Simulation summary

1. a single Co adatom on Cu(111) with Pt in a quarter of its top layer: r2SCAN+rVV10 (remark: the added element's arrangement is assumed) adatom–Cu bond length (shortest) at the most stable site 2.39 Å, vertical adatom height in the most favourable adsorption site, referenced to the clean surface's outermost atom 1.87 Å, Bader charge at the preferred adsorption site 0.35 e, abs(μ_spin) on the adatom (Hirshfeld, lowest site) 2.23 μB